First-principles data

Crystal	Symmetry	Case	Method	Remark	Result
ordered HgSe₀.₅Te₀.₅	R3m	+3% biaxial (10-10) strain at constant perpendicular cell length	PBEsol	-	mean distance to the nearest neighbour 2.741 Å; shortest distance from Se to its first shell of neighbours 2.698 Å; longest distance from Se to its first shell of neighbours 2.771 Å
Rh₃Ir₃HfAs₄	Amm2	+2% biaxial (100) strain at constant perpendicular cell length	PBE	-	mean distance to the nearest neighbour 2.506 Å; shortest distance from Ir to its first shell of neighbours 2.408 Å
Ni₂RuCoGe₄	Pm	+2.4% strain along the [010] axis, no transverse cell relaxation	PBEsol	-	mean distance to the nearest neighbour 2.369 Å; shortest distance from Co to its first shell of neighbours 2.375 Å; longest distance from Co to its first shell of neighbours 2.561 Å
MgCaAsBr	Pmm2	lattice fixed to that of CaMgAsI	PBEsol	-	mean distance to the nearest neighbour 2.726 Å; mean distance from the Br site to its 4 nearest neighbours 3.044 Å
Co₃RuSi₄	R3	applied [0001]–[1-100] shear of +3%	PBEsol	-	mean distance to the nearest neighbour 2.303 Å; shortest distance from Si to its first shell of neighbours 2.275 Å; longest distance from Si to its first shell of neighbours 2.907 Å
VTiCl₆	P-31m	+1.6% strain along the [0001] axis, no transverse cell relaxation	PBE+D3(BJ)	-	mean distance to the nearest neighbour 2.382 Å; shortest distance from Ti to its first shell of neighbours 2.380 Å; longest distance from Ti to its first shell of neighbours 2.380 Å
Mo4FeS8	F-43m	on the lattice of V4FeS8	PBEsol	-	mean distance to the nearest neighbour 2.273 Å; mean distance from the Mo site to its 6 nearest neighbours 2.417 Å
ordered TiTa₀.₅Nb₀.₅Al₆	Pmmm	+2% strain along the [100] axis, no transverse cell relaxation	r²SCAN	-	mean distance to the nearest neighbour 2.730 Å; shortest distance from Al to its first shell of neighbours 2.728 Å; longest distance from Al to its first shell of neighbours 2.908 Å
Ni₂LaBaS₆	Fm-3m	lattice fixed to that of CaLaNi₂S₆	PBEsol	-	mean distance to the nearest neighbour 2.422 Å; mean distance from the Ba site to its 12 nearest neighbours 3.164 Å
ordered In₀.₅Al₀.₅P₀.₅As₀.₅	Pmm2	lattice fixed to that of InGaPAs	PBE	-	mean distance to the nearest neighbour 2.483 Å; mean distance from the Al site to its 4 nearest neighbours 2.460 Å
Pd₃Mg₃As₄	P-43m	uniaxial strain ∥ [111]: +0.8%	PBEsol	doubtful: the cell may not be fully relaxed	mean distance to the nearest neighbour 2.544 Å; shortest distance from Mg to its first shell of neighbours 2.761 Å; longest distance from Mg to its first shell of neighbours 2.983 Å
Bi₂MnS₄	-	two-dimensional structure, biaxial in-plane strain ε = +0.5%	PBEsol	-	mean distance to the nearest neighbour 2.654 Å; height between the outermost atoms 9.466 Å; shortest distance from S to its first shell of neighbours 2.601 Å; longest distance from S to its first shell of neighbours 2.694 Å
Ga₂MgN₂F₂	F-43m	lattice fixed to that of MgAl₂N₂F₂	r²SCAN	-	mean distance to the nearest neighbour 1.946 Å; mean distance from the Ga site to its 3 nearest neighbours 1.926 Å
Pt₂PdTiSi₃Ge	Pm	-2.25% strain along the [001] axis, no transverse cell relaxation	PBEsol	-	mean distance to the nearest neighbour 2.442 Å; shortest distance from Pd to its first shell of neighbours 2.411 Å; longest distance from Pd to its first shell of neighbours 3.001 Å
PbZnPdRu	P4mm	+1.6% biaxial (001) strain at constant perpendicular cell length	PBEsol	-	mean distance to the nearest neighbour 2.734 Å; shortest distance from Pd to its first shell of neighbours 2.715 Å; longest distance from Pd to its first shell of neighbours 3.348 Å
BiZrCaKO₆	F-43m	lattice fixed to that of KCaZrNbO₆	PBEsol	-	mean distance to the nearest neighbour 2.186 Å; mean distance from the Bi site to its 6 nearest neighbours 2.029 Å
MgTc4O8	R-3m	on the lattice of MgMn4O8	PBEsol	-	mean distance to the nearest neighbour 2.024 Å; mean distance from the Tc site to its 6 nearest neighbours 2.049 Å
MoTaS₄	P-6m2	+1.5% biaxial (0001) strain at constant perpendicular cell length	rev-vdW-DF2	-	mean distance to the nearest neighbour 2.455 Å; shortest distance from Ta to its first shell of neighbours 2.471 Å; longest distance from Ta to its first shell of neighbours 2.471 Å
ZnCuS₂	P-4m2	+2% biaxial (110) strain at constant perpendicular cell length	PBE	-	mean distance to the nearest neighbour 2.328 Å; shortest distance from Cu to its first shell of neighbours 2.315 Å; longest distance from Cu to its first shell of neighbours 2.315 Å
Ti3IrSi4	Pm	-3% uniaxial strain along [001], other dimensions held	PBEsol	-	mean distance to the nearest neighbour 2.463 Å; shortest distance from Si to its first shell of neighbours 2.416 Å; longest distance from Si to its first shell of neighbours 2.686 Å
germanium selenide	-	two-dimensional structure	PBEsol	-	mean distance to the nearest neighbour 2.504 Å; height between the outermost atoms 2.646 Å; lattice constant a 3.942 Å; lattice constant b 4.056 Å; mean distance from the Se site to its 3 nearest neighbours 2.615 Å
NbTiN₂	C2/m	-3% biaxial (001) strain at constant perpendicular cell length	PBEsol	-	mean distance to the nearest neighbour 2.061 Å; shortest distance from Ti to its first shell of neighbours 2.028 Å; longest distance from Ti to its first shell of neighbours 2.086 Å
ZnTaB₄	Pmmm	lattice fixed to that of TaAlB₄	PBE	-	mean distance to the nearest neighbour 1.968 Å; mean distance from the Zn site to its 12 nearest neighbours 2.410 Å
MoHfLi₂O₆	C2	-2.4% biaxial (010) strain at constant perpendicular cell length	PBE	-	mean distance to the nearest neighbour 1.938 Å; shortest distance from Hf to its first shell of neighbours 2.020 Å; longest distance from Hf to its first shell of neighbours 2.118 Å